Computed values

NaMnH3 (sodium manganese hydride) (space group Pm-3m, No. 221); DFT (r2SCAN) (remark: not the ground state); net magnetization: 0.00 μB/atom
Mg4VN4 (magnesium vanadium nitride) (space group P-43m, No. 215); hybrid DFT (HSE06); net magnetization: 0.11 μB/atom
CaRuO2Te (space group P4/mmm, No. 123); DFT (PBE) (remark: doubtful); net magnetization: 0.11 μB/atom
MoFe2B4 (molybdenum iron boride) (space group Immm, No. 71), +0.75% biaxial strain in the (100) plane; DFT (PBE); net magnetization: 0.21 μB/atom
AgInV2O6 (silver indium vanadium oxide) (space group P4/mmm, No. 123); DFT (PBE) (remark: doubtful); net magnetization: 0.06 μB/atom
spinel CdCr2S4 (space group Fd-3m, No. 227), +0.5% biaxial strain in the (001) plane; DFT (r2SCAN); net magnetization: 0.86 μB/atom [lab value: CdCr2S4 (spinel, Fd-3m): saturation moment per atom 0.793 μB (single crystal, 4.2 K, vapor transport grown)]
RbKMnF4 (space group I4mm); DFT (r2SCAN); net magnetization: 0.71 μB/atom
Heusler Cu2CoSn, at 8 GPa; LDA (VWN); net magnetization: 0.11 μB/atom
Lu3Al5VO14 (lutetium aluminum vanadium oxide) (space group P321, No. 150); DFT (r2SCAN); net magnetization: 0.04 μB/atom
CrPtTe4 (chromium platinum telluride) (space group P-3m1, No. 164); DFT (PBE); net magnetization: 0.46 μB/atom
H12CuSnN2O6 (space group P-1, No. 2); PBEsol+D3; net magnetization: 0.05 μB/atom
W-Co-Al compound W3Co8Al (space group R3m, No. 160), on the lattice of Nb3Co8Al; DFT (PBE); net magnetization: 0.47 μB/atom
Ti2VS4Se2 (space group P3m1, No. 156), -2% biaxial strain in the (0001) plane; PBE+D3(BJ); net magnetization: 0.09 μB/atom
Ca5Fe17Ge8 (calcium iron germanide) (space group Amm2, No. 38); DFT (PBE); net magnetization: 1.10 μB/atom
Heusler Ni2MnSn (space group Fm-3m); RPBE; net magnetization: 1.03 μB/atom [lab value: saturation moment per atom 0.995 μB (L2_1 Heusler)]
NdBC (space group I4mm, No. 107), on the lattice of LaBC; DFT (PBEsol); net magnetization: 0.99 μB/atom
Sr2GdAu5S6 (strontium gadolinium gold sulfide) (space group C2/m, No. 12); PBE+U; net magnetization: 0.50 μB/atom
WVSSe3 (space group P3m1, No. 156); DFT (r2SCAN); net magnetization: 0.16 μB/atom
Fe2VSi2 (iron vanadium silicide) (space group Pbcm, No. 57); DFT (PBE); net magnetization: 0.53 μB/atom
KTiS2 (potassium titanium sulfide) (space group R-3m, No. 166), -3% biaxial strain in the (11-20) plane; DFT (PBE); net magnetization: 0.23 μB/atom
Co-Fe-Ni compound CoFe2Ni (space group P4/mmm, No. 123), on the lattice of CoPd2Ni; DFT (PBE); net magnetization: 1.98 μB/atom
Mo-Ni compound MoNi (space group R-3m, No. 166), on the lattice of MoCu; DFT (r2SCAN); net magnetization: 0.19 μB/atom
CdMnTe2 (cadmium manganese telluride) (space group Cmmm, No. 65), -2% biaxial strain in the (100) plane; PBE+rVV10L+U; net magnetization: 0.00 μB/atom
Mn-Au-Pd compound Mn2AuPd (space group Pmmm, No. 47); DFT (PBE); net magnetization: 0.00 μB/atom